Simulation summary

tantalum tungsten carbide Ta<sub>3</sub>WC<sub>4</sub> (space group C2/m, #12), C2/m-ordered, unlike-pair fraction 46%
functional: LDA
formation enthalpy: -0.49 eV per atom

InGa2As2Sb (space group P3m1)
functional: GGA-PBE
formation enthalpy: -0.19 eV per atom

GeHf<sub>2</sub>O<sub>6</sub> (space group C222, #21)
functional: vdW-DF-C09
formation enthalpy: -2.77 eV per atom

GaAl<sub>2</sub>BN<sub>4</sub> (space group Pm, #6)
functional: GGA-PBE
formation enthalpy: -0.88 eV per atom